- ScHfGe4 in C2/m, #12, (100) face, slab: large: DFT (r2SCAN) adsorption energy E_ads of F at the r2SCAN level -2.03 eV
- Ir3CuAl4 in Im-3m, #229, (110) face, slab: large: DFT (r2SCAN) adsorption energy E_ads of F at the r2SCAN level -0.93 eV
- Ti2RuAu2 in I4/mmm, #139, (001) face, slab: large: DFT (r2SCAN) adsorption energy E_ads of F at the r2SCAN level -0.63 eV
- Ca2Pd5Cu5 in Pmmm, #47, (001) face: DFT (r2SCAN) adsorption energy E_ads of F at the r2SCAN level -2.09 eV